Simulation summary

crystal  system  theory  remark  attractive force drawing Si back to the surface after 51.32 fs [eV/Å]  attractive force drawing Si back to the surface after 67.82 fs [eV/Å]  attractive force drawing Si back to the surface after 90.32 fs [eV/Å]
a-Si3N4 with F and NH after structural rearrangement  recoil ejection of Si from the surface, single trajectory, Si bonded to 4 N atoms of the slab and 1.73 Å lower than the highest atom, given 18.44 eV of kinetic energy along the outward normal, 1.16 nm² supercell, T = 0 K  r2SCAN molecular dynamics  a learned potential made the glass  2.59  1.44  0.47